DFT results

amorphous InGaZnO<sub>4</sub> (a-InGaZnO<sub>4</sub>), O atom (neighbours Zn at 1.90 Å (which has 3 O), Zn at 2.00 Å (4 O), In at 2.17 Å (5 O); 2.03 Å from the defect) at an O vacancy (charge +2; the missing O was bonded to 1 In and 3 Zn; nearest metals Zn at 2.2 Å, In at 2.2 Å, Zn at 2.4 Å, Zn at 2.5 Å and Zn at 3.3 Å), 1 eV line broadening, absolute energy scale set by the measured peak of ZnO by LAK with a full core hole on r²SCAN geometries (remark: such values missed their lab check; a learned potential made the glass) => leading-edge position of the O K-edge XAS at σ<sub>abs</sub> = 0.25 Mb 531.54 eV, absorption-weighted mean photon energy ⟨E⟩ at the O K edge from 528 to 548 eV 537.91 eV, O K-edge XAS peak position (1st of 3 peaks) 533.4 eV, E<sub>peak</sub> (O K-edge XAS, 2nd of 3 peaks) 537.5 eV, energy of the 3rd of 3 peaks in the O K-edge XAS spectrum 542.3 eV